CrB-type RuTh
functional: r²SCAN
average interband ε_2 from 800 to 2500 nm: 52.4
average C_abs/V of a small sphere in water (λ = 700–1350 nm): 3.3 μm² per μm³
average C_abs/V of a small sphere in water (λ = 400–700 nm): 9.8 μm² per μm³

Zn4Ag5Mg (No. 12)
functional: r²SCAN
average interband ε_2 from 800 to 2500 nm: 60.2
average C_abs/V of a small sphere in water (λ = 700–1350 nm): 2.6 μm² per μm³
average C_abs/V of a small sphere in water (λ = 400–700 nm): 12.2 μm² per μm³

ZrKO2 (No. 166)
functional: r²SCAN
average interband ε_2 from 800 to 2500 nm: 0.5
average C_abs/V of a small sphere in water (λ = 700–1350 nm): 18.3 μm² per μm³
average C_abs/V of a small sphere in water (λ = 400–700 nm): 28.7 μm² per μm³

rock-salt NbC
functional: r²SCAN
average interband ε_2 from 800 to 2500 nm: 14.4
average C_abs/V of a small sphere in water (λ = 700–1350 nm): 6.5 μm² per μm³
average C_abs/V of a small sphere in water (λ = 400–700 nm): 19.4 μm² per μm³

Ta2CN (No. 166)
functional: r²SCAN
average interband ε_2 from 800 to 2500 nm: 13.3
average C_abs/V of a small sphere in water (λ = 700–1350 nm): 2.9 μm² per μm³
average C_abs/V of a small sphere in water (λ = 400–700 nm): 19.1 μm² per μm³

LiHfRh2 (Fm-3m)
functional: r²SCAN
average interband ε_2 from 800 to 2500 nm: 36.3
average C_abs/V of a small sphere in water (λ = 700–1350 nm): 3.9 μm² per μm³
average C_abs/V of a small sphere in water (λ = 400–700 nm): 18.9 μm² per μm³

CaMg2Rh (Cmcm)
functional: r²SCAN
average interband ε_2 from 800 to 2500 nm: 35.9
average C_abs/V of a small sphere in water (λ = 700–1350 nm): 5.8 μm² per μm³
average C_abs/V of a small sphere in water (λ = 400–700 nm): 23.1 μm² per μm³

MgPt (P213)
functional: r²SCAN
average interband ε_2 from 800 to 2500 nm: 45.8
average C_abs/V of a small sphere in water (λ = 700–1350 nm): 4.0 μm² per μm³
average C_abs/V of a small sphere in water (λ = 400–700 nm): 21.4 μm² per μm³

Na3BaNiGe (P4/nmm)
functional: r²SCAN
average interband ε_2 from 800 to 2500 nm: 25.2
average C_abs/V of a small sphere in water (λ = 700–1350 nm): 7.0 μm² per μm³
average C_abs/V of a small sphere in water (λ = 400–700 nm): 65.3 μm² per μm³

Sn3Sc (No. 63)
functional: r²SCAN
average interband ε_2 from 800 to 2500 nm: 56.1
average C_abs/V of a small sphere in water (λ = 700–1350 nm): 3.1 μm² per μm³
average C_abs/V of a small sphere in water (λ = 400–700 nm): 12.4 μm² per μm³

Nb8TiC8 (No. 162)
functional: r²SCAN
average interband ε_2 from 800 to 2500 nm: 59.6
average C_abs/V of a small sphere in water (λ = 700–1350 nm): 3.8 μm² per μm³
average C_abs/V of a small sphere in water (λ = 400–700 nm): 16.9 μm² per μm³

Cd2Hg (No. 139)
functional: r²SCAN
average interband ε_2 from 800 to 2500 nm: 34.8
average C_abs/V of a small sphere in water (λ = 700–1350 nm): 2.6 μm² per μm³
average C_abs/V of a small sphere in water (λ = 400–700 nm): 7.3 μm² per μm³